Calculated properties

## a-SiO<sub>2</sub> slab with 4.1 surface OH per nm², reaction O-[C3H9Si]* + SiH(NMe2)3 → O-SiH(NMe2)2* + [C3H9Si]NMe2 (SiH(NMe2)3 = tris(dimethylamino)silane) at a full inhibitor layer of (dimethylamino)trimethylsilane (bound by SiMe3(NMe2) + H* → SiC3H9* + C2H7N; 2.8 per nm²), 1.45 nm² supercell
rev-vdW-DF2//r²SCAN+rVV10 results
remark: not checked against measurements; one patch of a glass that a learned potential made; the slab has a lower form
transition-state energy referenced to the reactants at infinite separation: 2.23 eV
activation barrier relative to the adsorbed state: 2.78 eV
final-state energy with products adsorbed, relative to reactants at infinite separation: 1.78 eV
reaction energy from the separated reactants to the separated products: 0.04 eV